DFT results

Task: estimate the AM05 result for Pd2AuSi4 (space group R-3m).
Answer: D(E) averaged from about 0.4 eV below to about 0.4 eV above EF 0.317 states/eV per atom